Computed values

CHGNet 0.3.0 (machine-learned potential) run on Ga4P3N (#215) finished: mixing energy relative to GaP and GaN in the F-43m structure = 119.6 meV per atom